{"compound": "VRhSi", "space_group": "Pnma", "method": "r2SCAN", "ωp [eV]": 1.99, "RMS Fermi velocity [×10⁵ m/s]": 1.67, "λ × ρ0 [×10⁻¹⁶ Ω m²]": 22.3, "minimum plasma frequency [eV]": 1.60, "Drude plasma energy (maximum over directions) [eV]": 2.35, "ρλ product along the best axis [×10⁻¹⁶ Ω m²]": 16.6}